First-principles data

Within r2SCAN, an O atom (bonded to 4 Zn; 2.74 Å from the defect) at two interstitial H from a split H2 (charge 0; as one H on metal and a hydroxyl; the metals nearest to either H are Zn at 1.7 Å, Zn at 1.7 Å, Zn at 2.3 Å, Zn at 2.4 Å and Zn at 2.6 Å) in amorphous InZnO_x (In/Zn = 1/5) (remark: such values missed their lab check; a learned potential made the glass) is found to have an oxygen-17 quadrupolar coupling C_Q of 2.13 MHz and an EFG asymmetry parameter η of 0.85.
Within r²SCAN molecular dynamics, one impact of a neutral 25 eV Xe atom on clean TiN(100) (θ = 0°, aim point 0.1 Å from the topmost Ti, impact parameter 0.10 Å to an Ti at depth 0.2 Å and 0.10 Å to an N at depth 2.2 Å, T = 0 K, depth positive below the host's top atom, negative above) (remark: one trajectory, not a mean) is found to have a projectile–nearest-atom separation at 1.3 fs of 4.65 Å, a projectile–nearest-atom separation at 11.6 fs of 4.03 Å, a projectile–nearest-atom separation at 22.3 fs of 3.37 Å, a projectile–nearest-atom separation at 33 fs of 2.72 Å, a projectile–nearest-atom separation at 44.1 fs of 2.11 Å and a projectile–nearest-atom separation at 51.8 fs of 1.93 Å.
Within r2SCAN, H interstitial near the Ge(001) interface with Al$_{2}$O$_{3}$ (0.2 Å into the Ge from interface 1, the upper (001) face of Ge against Al2O3, bonded to 1 O at charge +1, bonded to 1 Ge at charge -1, Fermi level at the VBM of Ge, against H2 molecules) (remark: one site in one model; its depth differs with its charge; not checked against measurements) is found to have an E$_{form}$(q = +1) of -0.63 eV.
Within optB86b-vdW on r²SCAN geometries, vacancy-assisted lanthanum migration in TiRu (Pm-3m) (replacing titanium, with a titanium-site vacancy as its partner) (remark: not checked against measurements; an upper bound; activation energies built on it missed their lab check) is found to have an E$_{m}$ (3D) of 2.75 eV and a maximum saddle-point energy of the dopant-moving jumps, with the lowest dopant–vacancy pair as zero of 0.74 eV.
fluorinated rutile TiO$_{2}$(110) after reconstruction, featuring terminal and bridging F, where each of 2.6 O per nm² is replaced by 2 F (surface unit cell of 1.15 nm²) was studied in HSE06//r²SCAN+rVV10 (remark: a rebuilt layer, which a real surface needn't reach; sensitive to the slab's thickness), where its vacuum level offset between the modified and unmodified surfaces (modified minus unmodified), referenced to the bulk-like region of the slab equals 0.12 eV.
A surface Zr atom (bonded to 6 O, and to N of the adsorbate; 1.5 Å below the adsorbate-free surface's top heavy atom) beside intact adsorbed NMe3 on surface-hydroxylated m-ZrO$_{2}$(-111) (4.5 OH_br/nm²) (at a coverage of 0.75/nm²) was studied in r²SCAN+rVV10, where its smallest bond length d(Zr–O) equals 2.06 Å, its length of the longest zirconium–oxygen bond equals 2.35 Å and its substrate–adsorbate bond distance d(Zr–N) equals 2.57 Å.
An O atom (bonded to 4 In; 3.32 Å from the defect) at an O vacancy (charge 0; the missing O was bonded to 1 In and 2 Ga; nearest metals Ga at 1.7 Å, Ga at 2.0 Å, In at 2.4 Å, In at 2.9 Å and Ga at 3.7 Å) in amorphous InGaO_x (In/Ga = 2/1) was studied in r2SCAN (remark: not checked against measurements; a learned potential made the glass; it may ionize in a larger cell; with the core hole its sign may differ), where its ΔE$_{B}$(O 1s, initial state) with respect to the pristine-film O average equals 0.43 eV and its O 1s binding energy shift without final-state effects, relative to the same atom in the absence of the defect equals 0.05 eV.
The ligand transfer Cl* + Al(CH3)3 → CH3* + AlCl(CH3)2, which hands CH3 to a top Cu atom (originally bonded to 3 Cl) on CuCl(110) facet (surface unit cell of 1.60 nm²) was studied in ωB97M-V//r²SCAN+rVV10 (remark: not checked against measurements; the product has a lower form; the whole slab distorted, so it may not be the real surface), where its reaction energy ΔE = E(separated products) − E(separated reactants) equals 1.03 eV.
a metal-ferroelectric-metal stack of (001)-oriented Pca2_1 Hf$_{0.5}$Zr$_{0.5}$O$_{2}$ and Rh(001) electrodes at zero bias (8 cation layers thick, ordered alloy, fcc Rh strained to match the film, abrupt interfaces, single domain, polarization relative to cubic fluorite) was studied in r²SCAN+rVV10 (remark: this method missed its lab check; the electrode is strained by up to 6.2%; an electrode reconstructed; includes any change in the interface's bonding), where its Φ$_{n}$(P away from electrode) − Φ$_{n}$(P toward electrode) equals -0.68 eV and its λ$_{eff}$ of the electrode/film interface equals -0.048 Å.
Within RPBE//r²SCAN+rVV10, the reaction O-H* + SiH2(NEt2)2 → O-SiH2(NEt2)* + HNEt2 (first ligand exchange) on hydroxylated monoclinic HfO2(-111), with 2.3 terminal OH, 2.3 bridging OH and 2.3 H2O per nm² (1.31 nm² cell) (remark: r2SCAN+rVV10 missed its lab check on barriers; a lower path may exist; other bonds change too) is found to have an activation barrier relative to the adsorbed state of 1.52 eV, a TS energy vs. separated reactants of 2.09 eV, a reverse barrier (largest rise from a minimum to a saddle) of 1.65 eV and an overall activation energy, largest rise from any state to a later one, with desorption included of 2.09 eV.
a bilayer of α-In2Se3-type Ga2Te3 (fourfold side down) on α-In2Se3-type Ga2Te3 (fourfold side up) with its upper layer shifted 7/12 of the cell's long diagonal from AcBbA AcCbA stacking (sites lettered from the bottom, anions in capitals, AcBbA BaAcB is at 1/3) was studied in r²SCAN+rVV10 (remark: not checked against measurements; a layer's own planes slip at some shifts, so it may keep its form only by symmetry), where its energy relative to AcBbA BaAcB stacking equals -1.27 meV per unit cell and its d$_{int}$ (distance between the layers' facing atomic planes) equals 3.525 Å.
gaseous C10H14GeN2 (SMILES CC(C)(C)[N]1[Ge][NH]c2ccccc21) (from the crystal with space group P-1, 16 formula units per primitive cell) was studied in rev-vdW-DF2, where its dipole moment μ equals 0.97 D and its average germanium–nitrogen bond length equals 1.888 Å.
Sr on Hf's site in HfZrO4 (Pc) (polar orthorhombic phase, Hf and Zr in alternate (001) planes, charge -1, spin 1/2, about C1 symmetry, nucleus: O with 1 Hf at 2.08 Å, 1 O at 2.08 Å, 1 Zr at 2.10 Å and 1 Sr at 2.34 Å, with the most spin) was studied in HSE06 (remark: this charge is never the stable one), where its ¹⁷O A$_{iso}$ equals -54.8 MHz, its axial component of the ¹⁷O hyperfine tensor, (A∥ − A$_{iso}$)/2 equals -96.7 MHz, its oxygen-17 quadrupole coupling constant (QCC) equals -10.0 MHz, its EFG asymmetry parameter η equals 0.38, its net unpaired spin inside the atomic Voronoi polyhedron equals 0.599 electrons and its spin-up minus spin-down s occupation in the atom's PAW sphere equals 0.011 electrons.
2H-WS2 (P63/mmc) with Hf on 4.17% of the W sites (7.7×10²⁰ cm⁻³) (bulk layered crystal, periodic array of neutral dopants, at the undoped r2SCAN+rVV10 lattice, no spin-orbit coupling) was studied in r²SCAN on r²SCAN+rVV10 geometries (remark: not checked against measurements; its carriers just fill a band of the ordered array, and might be free in a random alloy), where its theoretical energy gap change due to doping, between the band edges of host character equals -0.088 eV.
Within LC-ωPBE-D3(BJ)/SMD//B3LYP-D4 with no outer waters and a literature proton hydration energy, the aqueous half-reaction [Fe(C10H12N2O8)(H2O)]⁻ + e⁻ ⇌ [Fe(C10H12N2O8)]²⁻ + H2O (ligand, in any protonation state: ethylenediaminetetraacetate) (remark: the same calculation in ωB97M-V/SMD missed its lab check; the method's mean absolute error on like measurements is 0.44 V) is found to have a standard reduction potential vs. SHE of 0.36 V.
Within HSE06, Au on Ge's site in diamond-cubic Ge (Fd-3m) (at the measured lattice, charge -2, spin 1/2, about Cs symmetry, nucleus: Au with 4 Ge at 2.42 to 2.45 Å, part of the defect, 2.45 Å from the atom with the most spin) (remark: sensitive to the k-mesh) is found to have a net unpaired spin inside the atomic Voronoi polyhedron of 0.175 electrons, a spin-up minus spin-down s occupation in the atom's PAW sphere of -0.001 electrons, a p-projected spin magnetization within the atom's PAW sphere of 0.062 electrons and a d-orbital spin population in the atom's PAW sphere of 0.059 electrons.